Crystal	Space group	System	Method	Remark	Result
MoTeSe	C2/m	-	r2SCAN+D3(BJ)	-	hole mass (harmonic mean over directions) 1.175 m_e
trigonal Mg6TeSe5	P31m	-	PBEsol	-	hole mass (harmonic mean over directions) 0.542 m_e; shear modulus (Hill average) 13.85 GPa; Young's modulus (Hill average) 37.75 GPa; highest zone-centre vibration of the computed cell 292.8 cm⁻¹; energy of mixing from MgTe and MgSe in the P63mc structure 5.564 meV/atom; Poisson's ratio (Hill average) 0.362
monoclinic Hf4TiSe10	C2/m	-	r2SCAN+D3(BJ)	-	hole mass (harmonic mean over directions) 0.246 m_e
tetragonal PtZnO2	P4/nmm	2D sheet, number of layers: 1	LAK	-	hole mass (harmonic mean over directions) 1.321 m_e
cubic Hf3SnC4	P-43m	-	GLLB-SC	-	hole mass (harmonic mean over directions) 1.197 m_e
rhombohedral AgBiPCl	R3m	2D sheet, number of layers: 1	rev-vdW-DF2	doubtful: the gap is so narrow that the bands may be inverted	hole mass (harmonic mean over directions) 0.167 m_e
CsRbMg2Cl6	P-6m2	-	r2SCAN	-	hole mass (harmonic mean over directions) 2.130 m_e
CsGaS2-mC16	-	-	LDA	-	hole mass (harmonic mean over directions) 1.720 m_e
monoclinic KTl2Li3I3Br3	Cm	-	PBEsol	-	hole mass (harmonic mean over directions) 0.841 m_e; shear modulus (Hill average) 8.80 GPa; Young's modulus (Hill average) 23.09 GPa; highest zone-centre vibration of the computed cell 228.5 cm⁻¹; energy of mixing from TlLiIBr and KLiIBr in the R3m structure -1.106 meV/atom; Poisson's ratio (Hill average) 0.311
rhombohedral Zn5S2Te3	R3m	-	PBEsol	-	hole mass (harmonic mean over directions) 0.198 m_e
Ga4AlP2As3	R3m	-	AM05	-	hole mass (harmonic mean over directions) 0.169 m_e
1T-HfSe2	P-3m1	2D sheet, 2 ML	rev-vdW-DF2	-	hole mass (harmonic mean over directions) 0.176 m_e
3R-MoSe2	R3m	sheet, 3 layers	PBE+D3(BJ)	-	hole mass (harmonic mean over directions) 0.940 m_e
Pb4Sn2SeSTe4	Cm	-	r2SCAN	doubtful	hole mass (harmonic mean over directions) 0.157 m_e
MgCdIn4O8	F-43m	-	r2SCAN	doubtful	hole mass (harmonic mean over directions) 8.583 m_e
orthorhombic YSc2AlN4	Pmm2	-	PBEsol	doubtful: the gap is so narrow that the bands may be inverted	hole mass (harmonic mean over directions) 0.282 m_e
rhombohedral Zn2PI	R3m	-	LDA	-	hole mass (harmonic mean over directions) 0.208 m_e
ε-InSe	-	2D sheet, 3 ML	PBE+D3(BJ)	-	hole mass (harmonic mean over directions) 1.514 m_e
orthorhombic BaSrHfTiO6	Pmmm	-	r2SCAN	doubtful	hole mass (harmonic mean over directions) 1.262 m_e
La2NiSnO6	P21/c	-	PBE	doubtful	hole mass (harmonic mean over directions) 1.159 m_e
cubic LaY3Al4O12	Im-3m	-	mBJ	-	hole mass (harmonic mean over directions) 0.890 m_e
MoSSe	P63mc	sheet, 1 layer	PBE+D3(BJ)	-	hole mass (harmonic mean over directions) 0.676 m_e
monoclinic GaB3N3As	Cm	2D sheet, number of layers: 1	r2SCAN	-	hole mass (harmonic mean over directions) 0.246 m_e
monoclinic InP3O9	Cc	-	PBE+D3	doubtful	hole mass (harmonic mean over directions) 3.362 m_e
tetragonal LaY3O4I4	I4mm	-	vdW-DF-cx	doubtful	hole mass (harmonic mean over directions) 0.688 m_e
Cu3AgBr4	P-43m	-	r2SCAN+D4	-	hole mass (harmonic mean over directions) 0.666 m_e; shear modulus (Hill average) 5.03 GPa; Young's modulus (Hill average) 14.58 GPa; highest zone-centre vibration of the computed cell 166.6 cm⁻¹; energy of mixing from AgBr and CuBr in the F-43m structure 9.378 meV/atom; Poisson's ratio (Hill average) 0.448
triclinic SnGeSeS3	P1	-	PBEsol	doubtful	hole mass (harmonic mean over directions) 0.507 m_e
monoclinic W3MoSe6Te2	Pm	-	PBE	-	hole mass (harmonic mean over directions) 1.037 m_e
monoclinic HfZrTi2O8	Pm	-	PBE	-	hole mass (harmonic mean over directions) 2.083 m_e
Ti2N2S	Cmc21	-	r2SCAN	doubtful	hole mass (harmonic mean over directions) 1.425 m_e
monoclinic HfGeSi4N8	Pm	-	mBJ	doubtful	hole mass (harmonic mean over directions) 1.931 m_e
Hf4ZrSe10	C2/m	-	LDA	-	hole mass (harmonic mean over directions) 0.488 m_e